CH3CH* → CH3C* + H* on the Al-terminated NiAl(100) surface by r2SCAN+rVV10//rev-vdW-DF2 (remark: the same calculation in rev-vdW-DF2 missed its lab check) → transition-state energy relative to the adsorbed reactant 1.47 eV
hydroxylated α-Al2O3(0001), with 15.3 bridging OH per nm², loss peak (mostly the O-H stretch of OH bonded to two Al; the higher in wavenumber of 2 such) in the infrared difference spectrum (after less before, reacting groups only, field normal to the surface, 20 cm-1 line width) of the step O-H* + Si(nPr)Cl3 → O-Si(nPr)Cl2* + HCl, 1.4 nm² cell by r2SCAN+rVV10 (remark: not checked against measurements; the product may have lower forms) → lost infrared intensity, normalised to one cell and quoted for a single line of matching height 36 km/mol